## bare Pnma-NiSi(010) (shortest cell edge along b), surface Ni atom (bonded to 4 Si, and to N of the adsorbate; 0.4 Å above the adsorbate-free surface's top heavy atom) beside intact adsorbed Hf(NEtMe)4, coverage 0.44 per nm²
PBEsol ΔSCF on r²SCAN+rVV10 geometries results
remark: its lab check passed, but had no case like this; the thin slab distorts; the surface is metastable, as it has a lower form
EB(Ni 2p3/2) − EB(substrate Ni 2p3/2): -0.60 eV